Simulation summary

With DFT (PBEsol), we obtain for monoclinic Li2MnS4Sn (Pc, No. 7) a mean electron effective mass of 0.95 m_e.
With DFT (r2SCAN), we obtain for tetragonal InCs<sub>2</sub>Br<sub>5</sub> (P4/mmm, #123) a mean electron effective mass of 0.53 m_e.
Calculations on tetragonal Na<sub>2</sub>HCl (P4/mmm, #123) with DFT (PBEsol) yield a mean electron effective mass of 0.43 m_e.
With DFT (r2SCAN), we obtain for orthorhombic SnGe<sub>2</sub>O<sub>4</sub> (Pmc2<sub>1</sub>, #26) a mean electron effective mass of 0.63 m_e.
Calculations on cubic Si<sub>3</sub>N<sub>4</sub> ([110] axis strained uniaxially by +1.6%) with DFT (r2SCAN) yield a mean electron effective mass of 0.38 m_e. In the lab, Si3N4 (amorphous) shows an electron mass of 0.5 m_e (film, approximate value).
Calculations on Sr3TiSnO7 (I4mm) with r2SCAN+rVV10 yield a mean electron effective mass of 0.69 m_e.
Calculations on chalcopyrite CdSnP2 (I-42d) (+3.6% shear strain between [110] and [001]) with hybrid DFT (HSE06) yield a mean electron effective mass of 0.08 m_e. Experiment gives unstrained CdSnP2 (chalcopyrite, I-42d) an electron mass of 0.036 m_e (300 K).
With LDA (VWN), we obtain for cubic perovskite TaLiO<sub>3</sub> (remark: doubtful) a mean electron effective mass of 0.39 m_e.
With DFT (r2SCAN), we obtain for orthorhombic ScMgNO (Pbcm, #57) (at 4.5 GPa) a mean electron effective mass of 0.66 m_e.
Calculations on C3H20N4O10 (Fmm2) with r2SCAN+D3(BJ)-ATM yield a mean electron effective mass of 0.63 m_e.
With rVV10, we obtain for monoclinic C<sub>24</sub>H<sub>28</sub>N<sub>2</sub>O<sub>4</sub> (C2/c, #15) (at 2 GPa) a mean electron effective mass of 1.46 m_e.
Calculations on tetragonal GaAlAu<sub>2</sub>Ti<sub>2</sub> (P-4m2, #115) with MS1 (remark: doubtful) yield a mean electron effective mass of 0.74 m_e.